CsCaTiCl6 (C2) by r²SCAN+U+rVV10 → average electron effective mass 27.00 mₑ
KNaScF₅ (C2/c, no. 15) by DFT (r2SCAN) → average electron effective mass 1.40 mₑ
MnCr2GeS6 (R3) by DFT (r2SCAN) → average electron effective mass 1.10 mₑ
Tl₂AgVBr₆ (P-1, no. 2) by r²SCAN+U+rVV10 → average electron effective mass 18.00 mₑ